Computed values

Q: What does ωB97M-V//ωB97X-D3(BJ) give for gaseous GeF(NH2)3 (name: triaminofluorogermane)?
A: The N 2p weight in the hole orbital created by vertical ionization is 90 % and the rms radius of the orbital vacated by ionization without geometry relaxation is 1.4 Å.

Task: estimate the ωB97M-V//ωB97X-D3(BJ) result for gaseous LaCl2(NCO) (name: dichloro(isocyanato)lanthanum).
Answer: N 2p weight in the hole orbital created by vertical ionization 55 %, O 2p weight in the hole orbital created by vertical ionization 33 %, Cl 3p weight in the hole orbital created by vertical ionization 7 % and rms radius of the orbital vacated by ionization without geometry relaxation 1.9 Å

Q: What does ωB97M-V//ωB97X-D3(BJ) give for gaseous SbMe2(NHMe) (name: dimethyl(methylamido)antimony)?
A: The N 2p weight in the hole orbital created by vertical ionization is 62 %, the Sb 5p weight in the hole orbital created by vertical ionization is 13 %, the C 2p weight in the hole orbital created by vertical ionization is 10 %, the H 1s weight in the hole orbital created by vertical ionization is 9 % and the rms radius of the orbital vacated by ionization without geometry relaxation is 1.8 Å.

Task: estimate the ωB97M-V//ωB97X-D3(BJ) result for gaseous ZnH(NEt2) (name: (diethylamido)hydridozinc).
Answer: N 2p weight in the hole orbital created by vertical ionization 75 %, H 1s weight in the hole orbital created by vertical ionization 18 % and rms radius of the orbital vacated by ionization without geometry relaxation 1.5 Å

Task: estimate the ωB97M-V//ωB97X-D3(BJ) result for gaseous NCl (name: nitrogen monochloride).
Answer: N 2p weight in the hole orbital created by vertical ionization 61 %, Cl 3p weight in the hole orbital created by vertical ionization 37 % and rms radius of the orbital vacated by ionization without geometry relaxation 1.3 Å